Formula; Symmetry; System; Method; Result; measured
BaCuInSe₃; Cmcm, No. 63; T = 300 K; r²SCAN+rVV10; "lattice thermal conductivity (a) 1.8 W/(m K); lattice thermal conductivity (b) 0.84 W/(m K); lattice thermal conductivity (c) 0.85 W/(m K)"; -
Ba3In2P4; Pnnm; at 600 K; r²SCAN+rVV10; "lattice thermal conductivity 1.5 W/(m K); isotopically pure lattice thermal conductivity 1.5 W/(m K); lattice thermal conductivity in 100 nm grains 1.1 W/(m K); lattice thermal diffusivity 1.1 mm²/s; isochoric heat capacity 1.35 MJ/(m³ K); heat capacity weighted anharmonic linewidth percent of frequency 3.3"; -
BiCoSeO6; P-31c; at 600 K; r²SCAN+U; "lattice thermal conductivity 3.9 W/(m K); isotopically pure lattice thermal conductivity 4.0 W/(m K); lattice thermal conductivity in 100 nm grains 3.5 W/(m K); lattice thermal diffusivity 1.2 mm²/s; isochoric heat capacity 3.26 MJ/(m³ K); heat capacity weighted anharmonic linewidth percent of frequency 2.2"; -
Cs3RbK2Bi2; P3m1; at 300 K; r²SCAN+rVV10; "lattice thermal conductivity (a) 0.40 W/(m K); lattice thermal conductivity (b) 0.40 W/(m K); lattice thermal conductivity (c) 0.44 W/(m K)"; -
Sr₆Fe(CN₂)₂N₃; P2₁2₁2, No. 18; T = 300 K; r²SCAN; "lattice thermal conductivity 1.6 W/(m K); isotopically pure lattice thermal conductivity 1.6 W/(m K); lattice thermal conductivity in 100 nm grains 1.4 W/(m K); lattice thermal diffusivity 0.87 mm²/s; isochoric heat capacity 1.88 MJ/(m³ K); heat capacity weighted anharmonic linewidth percent of frequency 4.0"; -
orthorhombic perovskite SRO; -; T = 300 K; r²SCAN; "lattice thermal conductivity (a) 4.8 W/(m K); lattice thermal conductivity (b) 4.4 W/(m K); lattice thermal conductivity (c) 4.3 W/(m K)"; thermal conductivity = 5.97 W/(m K) (perovskite)
Ni₂MnGeO₆; R3, No. 146; T = 600 K; r²SCAN+U; "lattice thermal conductivity 7.5 W/(m K); isotopically pure lattice thermal conductivity 7.6 W/(m K); lattice thermal conductivity in 100 nm grains 5.5 W/(m K); lattice thermal diffusivity 1.9 mm²/s; isochoric heat capacity 4.04 MJ/(m³ K); heat capacity weighted anharmonic linewidth percent of frequency 2.7"; -
Sr₆BiFe(BO₃)₆; R-3, No. 148; T = 300 K; r²SCAN+U; "lattice thermal conductivity (a) 1.3 W/(m K); lattice thermal conductivity (b) 1.3 W/(m K); lattice thermal conductivity (c) 1.6 W/(m K)"; -
MgSc₂SnO₆; R3, No. 146; T = 600 K; r²SCAN; "lattice thermal conductivity 5.1 W/(m K); isotopically pure lattice thermal conductivity 5.1 W/(m K); lattice thermal conductivity in 100 nm grains 3.6 W/(m K); lattice thermal diffusivity 1.5 mm²/s; isochoric heat capacity 3.34 MJ/(m³ K); heat capacity weighted anharmonic linewidth percent of frequency 3.2"; -
InSbS; C2/m; at 600 K; r²SCAN+rVV10; "lattice thermal conductivity (a) 0.81 W/(m K); lattice thermal conductivity (b) 4.3 W/(m K); lattice thermal conductivity (c) 1.3 W/(m K)"; -
Na₆ZnS₄; P6₃mc, No. 186; T = 300 K; r²SCAN; "lattice thermal conductivity (a) 1.5 W/(m K); lattice thermal conductivity (b) 1.5 W/(m K); lattice thermal conductivity (c) 1.7 W/(m K)"; -
La3NiGaS7; P63; at 600 K; r²SCAN; "lattice thermal conductivity (a) 0.85 W/(m K); lattice thermal conductivity (b) 0.85 W/(m K); lattice thermal conductivity (c) 1.3 W/(m K)"; -
Mg3NiO4; Cmmm; at 600 K; r²SCAN+U; "lattice thermal conductivity (a) 15 W/(m K); lattice thermal conductivity (b) 13 W/(m K); lattice thermal conductivity (c) 16 W/(m K)"; -
CuAsTe₃; Cmc2₁, No. 36; T = 300 K; r²SCAN+rVV10; "lattice thermal conductivity 0.85 W/(m K); isotopically pure lattice thermal conductivity 0.85 W/(m K); lattice thermal conductivity in 100 nm grains 0.74 W/(m K); lattice thermal diffusivity 0.58 mm²/s; isochoric heat capacity 1.45 MJ/(m³ K); heat capacity weighted anharmonic linewidth percent of frequency 5.1"; -
MgTi₂O₂(PO₄)₂; P2₁/c, No. 14; T = 600 K; r²SCAN; "lattice thermal conductivity (a) 3.3 W/(m K); lattice thermal conductivity (b) 3.1 W/(m K); lattice thermal conductivity (c) 3.1 W/(m K)"; -
AgBi₂RuO₆; R3, No. 146; T = 300 K; r²SCAN; "lattice thermal conductivity 1.2 W/(m K); isotopically pure lattice thermal conductivity 1.2 W/(m K); lattice thermal conductivity in 100 nm grains 1.1 W/(m K); lattice thermal diffusivity 0.50 mm²/s; isochoric heat capacity 2.48 MJ/(m³ K); heat capacity weighted anharmonic linewidth percent of frequency 8.0"; -
Sr3CoN3; P63/m; at 300 K; r²SCAN; "lattice thermal conductivity 5.6 W/(m K); isotopically pure lattice thermal conductivity 5.7 W/(m K); lattice thermal conductivity in 100 nm grains 3.3 W/(m K); lattice thermal diffusivity 3.0 mm²/s; isochoric heat capacity 1.87 MJ/(m³ K); heat capacity weighted anharmonic linewidth percent of frequency 1.9"; -
α-copper(II) orthovanadate; P-1, No. 2; T = 600 K; r²SCAN; "lattice thermal conductivity (a) 2.6 W/(m K); lattice thermal conductivity (b) 1.5 W/(m K); lattice thermal conductivity (c) 2.1 W/(m K)"; -
wurtzite ZnTe; P63mc; at 300 K; r²SCAN+rVV10; "lattice thermal conductivity 17 W/(m K); isotopically pure lattice thermal conductivity 18 W/(m K); lattice thermal conductivity in 100 nm grains 6.2 W/(m K); lattice thermal diffusivity 12 mm²/s; isochoric heat capacity 1.42 MJ/(m³ K); heat capacity weighted anharmonic linewidth percent of frequency 1.0"; ZnTe (F-43m): thermal conductivity = 0.18 W/(cm K) (300 K, lattice part)
magnesium hexafluorogermanate; R-3, No. 148; T = 600 K; r²SCAN; "lattice thermal conductivity 3.7 W/(m K); isotopically pure lattice thermal conductivity 3.8 W/(m K); lattice thermal conductivity in 100 nm grains 3.3 W/(m K); lattice thermal diffusivity 1.1 mm²/s; isochoric heat capacity 3.26 MJ/(m³ K); heat capacity weighted anharmonic linewidth percent of frequency 4.9"; -
Ba6TeSe5; C2/m; at 600 K; r²SCAN+rVV10; "lattice thermal conductivity 2.3 W/(m K); isotopically pure lattice thermal conductivity 2.3 W/(m K); lattice thermal conductivity in 100 nm grains 1.8 W/(m K); lattice thermal diffusivity 2.0 mm²/s; isochoric heat capacity 1.11 MJ/(m³ K); heat capacity weighted anharmonic linewidth percent of frequency 2.9"; -
WMoSe₂S₂; P3m1, No. 156; T = 600 K; r²SCAN+rVV10; "lattice thermal conductivity 27 W/(m K); isotopically pure lattice thermal conductivity 29 W/(m K); lattice thermal conductivity in 100 nm grains 14 W/(m K); lattice thermal diffusivity 13 mm²/s; isochoric heat capacity 2.08 MJ/(m³ K); heat capacity weighted anharmonic linewidth percent of frequency 0.48"; -
Li5NbO5; C2/c; at 300 K; r²SCAN; "lattice thermal conductivity (a) 3.8 W/(m K); lattice thermal conductivity (b) 3.8 W/(m K); lattice thermal conductivity (c) 3.5 W/(m K)"; -
Na₅InS₄; P2₁/m, No. 11; T = 300 K; r²SCAN; "lattice thermal conductivity (a) 0.86 W/(m K); lattice thermal conductivity (b) 0.97 W/(m K); lattice thermal conductivity (c) 0.90 W/(m K)"; -